Computed values

Q: What does r2SCAN-L give for Cl substituting for C in Ni3C [R-3c] (25% Cl)?
A: The density of electronic states g(E) within roughly 0.4 eV on either side of the Fermi level is 0.719 states/eV per atom.

Q: What does PET-OMat-S (machine-learned potential) give for Ni<sub>3</sub>Sb<sub>2</sub>As<sub>2</sub> [P2<sub>1</sub>/c]?
A: The formation enthalpy is -0.21 eV atom⁻¹.

Task: estimate the r2SCAN meta-GGA result for the (100) facet of FeSeO<sub>4</sub> (ferrous selenate) [Pmn2<sub>1</sub>] (11.9 Å film) (remark: not the ground state).
Answer: surface energy 0.49 J m⁻²

Q: What does r2SCAN meta-GGA give for MgZn<sub>3</sub>C<sub>4</sub>N<sub>8</sub> [C2] (remark: doubtful)?
A: The orientationally averaged effective hole mass (harmonic average) is 1.461 m₀.

Task: estimate the DFT (PBEsol) result for the (100) facet of Fe<sub>3</sub>Al<sub>2</sub> [Fdd2] (8.6 Å film).
Answer: workfunction 4.71 eV

Q: What does r2SCAN meta-GGA give for the (0001) facet of rhombohedral europium oxide fluoride (12.8 Å film)?
A: The maximum local spin moment is 5.915 μ_B.

Task: estimate the DFT (PBEsol) result for Te substituting for Cu in delafossite ScCuO2 [R-3m] (1 in 7).
Answer: total spin moment per cell 0.907 μ_B and maximum local spin moment 0.102 μ_B

Q: What does HSE12s give for TiVSn [I4/mmm]?
A: The calculated E<sub>g</sub> is 0.00 eV.

Q: What does HSE06 hybrid DFT give for the (010) facet of Bi<sub>3</sub>AsS<sub>3</sub> [P2<sub>1</sub>/m] (10.3 Å film) (remark: doubtful)?
A: The calculated E<sub>g</sub> is 0.49 eV.

Q: What does PET-OMat-S (machine-learned potential) give for a neutral arsenic-on-antimony antisite in In<sub>6</sub>PAs<sub>3</sub>Sb<sub>2</sub> [P-4m2] (24-atom cell, from the pure elements)?
A: The formation energy E<sub>f</sub> is -0.30 eV.

Q: What does DFT (PBEsol) give for lanthanum incorporated on the strontium sublattice in SrPt<sub>2</sub>In<sub>2</sub> [P2<sub>1</sub>/m] (25% La)?
A: The density of electronic states g(E) within roughly 0.4 eV on either side of the Fermi level is 0.488 states/eV per atom.

Task: estimate the r2SCAN meta-GGA result for hafnium incorporated on the indium sublattice in CdIn<sub>2</sub>O<sub>4</sub> (cadmium indium oxide) [I4<sub>1</sub>/amd] (1 in 8).
Answer: lattice parameter a 6.540 Å, unit-cell parameter c 9.260 Å, average nearest-neighbor distance at the 6-coordinate dopant site 2.100 Å and ΔV/V (per-atom volumes) 0.917 %